## N_O point defect close to the interface of amorphous HfO2 on amorphous SiO2, 1.3 Å deep in the a-HfO2 layer measured from interface 1, bonded to 3 Hf
DFT-r2SCAN results
remark: one site in one model; a metastable level in HSE06; includes a wider rearrangement of the stack; an unsure charge correction; the same calculation in HSE06 missed its lab check
ε(+3/+2) − E_VBM, a-HfO2: 0.55 eV